Computed values

At the GGA-PBE level, Sn3GeTe4 (space group R3m) (remark: doubtful: it includes the strain energy of another functional's geometry) shows a ΔH_mix relative to GeTe (R3m) and SnTe (R3m) of 11.87 meV/atom.